DFT results

the reaction Hf(NH3)F4* → Hf(NH3)F3* + F* on Hf/N-terminated HfN(100) / rev-vdW-DF2 / Hf-F distance in the transition state (breaking bond) 3.30 Å / magnitude of the transition state's imaginary frequency (rigid slab) 47 cm-1 / net Bader charge on the adsorbate in the transition state -1.08 e / zero-point correction to the forward barrier -0.02 eV